Calculated properties

Ga1 N1, Al dopant on a Ga site next to a Mg dopant on a Ga site, charge 0, spin 1/2, about C1 symmetry, nucleus: Ga with 4 N at 1.91 to 1.96 Å, 1.91 Å from the atom with the most spin, the higher in isotropic coupling's size of 2 such | DD-PBE0 on HSE06 geometries (remark: may not be the lowest state of this charge; not fully relaxed; the cell is far too small for this state; the isotropic part lacks core polarization) | A_iso(⁶⁹Ga) -30.5 MHz | ⁶⁹Ga anisotropic hyperfine parameter b (A∥ = a + 2b) 0.64 MHz